Simulation summary

KZn(HPO₄)(H₂PO₄)·H₂O (space group P1̄), (110) surface plane, terminated by H (out of HO), with H (out of HO), O (out of HO), K, O (out of HO) and H₂PO beneath by r²SCAN → out-of-plane displacement of outer hydrogen atoms (positive away from the slab centre) 0.03 angstrom
Ba-Au compound BaAu (space group Pnma), (101) surface plane, Ba-terminated, with BaAu beneath by r²SCAN → out-of-plane displacement of outer barium atoms (positive away from the slab centre) -0.14 angstrom
Cd(NH3)2B6O10N2H6 (space group Fdd2), (110) surface, ending in H (out of NH4B2O2) over half a plane of O, B, NH3B2O2 (out of NH4B2O2) and H2O2 by r²SCAN+rVV10 → out-of-plane displacement of outer hydrogen atoms (positive away from the slab centre) 0.06 angstrom
BaCoF5 (space group P212121), (001) surface, ending in 2 F over BaF by r²SCAN+U → out-of-plane displacement of outer fluorine atoms (positive away from the slab centre) -0.04 angstrom
LiHSO₄ (lithium hydrogen sulfate) (space group P2₁/c), (011) surface plane, HO-terminated, with O beneath by r²SCAN+rVV10 → out-of-plane displacement of outer oxygen atoms (positive away from the slab centre) -0.26 angstrom, out-of-plane displacement of outer hydrogen atoms (positive away from the slab centre) -0.18 angstrom
Mg-In compound MgIn₃ (space group Pm3̄m), (111) surface plane, MgIn₃-terminated, with MgIn₃ beneath by r²SCAN → out-of-plane displacement of outer magnesium atoms (positive away from the slab centre) -0.18 angstrom, out-of-plane displacement of outer indium atoms (positive away from the slab centre) 0.00 angstrom
chalcopyrite zinc tin arsenide, (110) surface plane, As-terminated, with ZnSn beneath by r²SCAN+rVV10 → out-of-plane displacement of outer arsenic atoms (positive away from the slab centre) 0.10 angstrom
Bi₂S₃ (bismuth(III) sulfide) (space group C2/m), (100) surface plane, S-terminated, with S and Bi beneath by r²SCAN+rVV10 → out-of-plane displacement of outer sulfur atoms (positive away from the slab centre) 0.27 angstrom
Rb₂ZnI₄ (rubidium tetraiodozincate) (space group P2₁/m), (010) surface plane, I-terminated, with Rb₂ZnI₂ beneath by r²SCAN+rVV10 → out-of-plane displacement of outer iodine atoms (positive away from the slab centre) -0.04 angstrom
Ca₂SiS₄ (calcium thiosilicate) (space group Pnma), (100) surface plane, Ca-terminated, with 2 S beneath by r²SCAN → out-of-plane displacement of outer calcium atoms (positive away from the slab centre) -1.28 angstrom
Bi2Fe2Ga2O9 (space group Pbam), (010) surface, ending in Bi over 2 O and Ga by r²SCAN+U → out-of-plane displacement of outer bismuth atoms (positive away from the slab centre) -0.12 angstrom
Y4Sb3 (space group I-43d), (100) surface, ending in half a plane of Sb over 2 Y by r²SCAN+rVV10 → out-of-plane displacement of outer antimony atoms (positive away from the slab centre) -0.04 angstrom
Zr₆GaC₄ (zirconium gallium carbide) (space group Cmcm), (010) surface plane, terminated by 2 Zr, with Ga beneath by r²SCAN → out-of-plane displacement of outer zirconium atoms (positive away from the slab centre) -0.22 angstrom
Fe-Al compound Fe₅Al₆ (space group Immm), (001) surface plane, Fe-terminated, with 2 Al beneath by r²SCAN → out-of-plane displacement of outer iron atoms (positive away from the slab centre) -0.01 angstrom
Zr5C4O (space group R-3m), (10-110) surface, ending in Zr5C4O over Zr5C4O by r²SCAN → out-of-plane displacement of outer carbon atoms (positive away from the slab centre) 0.00 angstrom, out-of-plane displacement of outer oxygen atoms (positive away from the slab centre) -0.07 angstrom
orthorhombic Sr2Ge (space group Pnma), (100) surface, ending in Sr over Sr by r²SCAN → out-of-plane displacement of outer strontium atoms (positive away from the slab centre) -0.57 angstrom
LaIrSiP (space group P4/nmm), (113) surface plane, terminated by P (out of LaP), with La (out of LaP) and Si beneath by r²SCAN → out-of-plane displacement of outer phosphorus atoms (positive away from the slab centre) -0.02 angstrom
K₃ZnH₅ (potassium zinc hydride) (space group I4/mcm), (110) surface plane, terminated by half a plane of K₂H₂, with K beneath by r²SCAN → out-of-plane displacement of outer potassium atoms (positive away from the slab centre) -0.33 angstrom, out-of-plane displacement of outer hydrogen atoms (positive away from the slab centre) 0.08 angstrom
Bi2Ga4O9 (space group Pbam), (001) surface, ending in half a plane of Bi2O2 over 2 O by r²SCAN → out-of-plane displacement of outer bismuth atoms (positive away from the slab centre) -0.16 angstrom, out-of-plane displacement of outer oxygen atoms (positive away from the slab centre) 0.00 angstrom
YAg₂CuF₈ (yttrium silver copper fluoride) (space group P1̄), (011) surface plane, terminated by half a plane of Cu, with F beneath by r²SCAN → out-of-plane displacement of outer copper atoms (positive away from the slab centre) -0.61 angstrom
Bi2O2S (space group I4/mmm), (101) surface, ending in Bi over O by r²SCAN → out-of-plane displacement of outer bismuth atoms (positive away from the slab centre) -0.13 angstrom
NdTe₃ (neodymium tritelluride) (space group Cmcm), (010) surface plane, terminated by 2 Te, with Nd beneath by r²SCAN+rVV10 → out-of-plane displacement of outer tellurium atoms (positive away from the slab centre) 0.01 angstrom
AgTe3 (space group Im-3m), (110) surface, ending in half a plane of Te over AgTe by r²SCAN+rVV10 → out-of-plane displacement of outer tellurium atoms (positive away from the slab centre) -0.18 angstrom
Mn₃(PO₄)₂ (manganous phosphate) (space group P2₁/c), (104̄) surface plane, O-terminated, with O beneath by r²SCAN+U → out-of-plane displacement of outer oxygen atoms (positive away from the slab centre) -0.19 angstrom
Mn-Co-Al compound Mn₂CoAl₃ (space group P4/mmm), (103) surface plane, MnAl-terminated, with CoAl beneath by r²SCAN → out-of-plane displacement of outer manganese atoms (positive away from the slab centre) -0.01 angstrom, out-of-plane displacement of outer aluminum atoms (positive away from the slab centre) 0.14 angstrom
PbTiO₃ (PTO) (space group P2₁/m), (001) surface plane, O-terminated, with O and Pb beneath by r²SCAN → out-of-plane displacement of outer oxygen atoms (positive away from the slab centre) 0.17 angstrom
Cu2WO5 (space group C2/m), (10-1) surface, ending in O over O by r²SCAN → out-of-plane displacement of outer oxygen atoms (positive away from the slab centre) 0.02 angstrom
Dy₄B₄O₁₁F₂ (space group C2/c), (001) surface plane, B-terminated, with O and O beneath by r²SCAN → out-of-plane displacement of outer boron atoms (positive away from the slab centre) -0.48 angstrom
Ti3Sn2O10 (space group Cmm2), (100) surface, ending in 5 O over Ti6Sn4O10 by r²SCAN → out-of-plane displacement of outer oxygen atoms (positive away from the slab centre) 0.05 angstrom
SrCo₄O₈ (strontium cobalt oxide) (space group C2/m), (001) surface plane, terminated by half a plane of Sr, with 4 O beneath by r²SCAN+U → out-of-plane displacement of outer strontium atoms (positive away from the slab centre) -0.35 angstrom
Mg₅TeSe₄ (space group I4̄m2), (1110) surface plane, Mg₅TeSe₄-terminated, with Mg₅TeSe₄ beneath by r²SCAN+rVV10 → out-of-plane displacement of outer selenium atoms (positive away from the slab centre) 0.09 angstrom, out-of-plane displacement of outer tellurium atoms (positive away from the slab centre) 0.33 angstrom
cesium bismuth bromide perovskite, (101̄1) surface plane, terminated by half a plane of Br, with CsBr beneath by r²SCAN+rVV10 → out-of-plane displacement of outer bromine atoms (positive away from the slab centre) -0.32 angstrom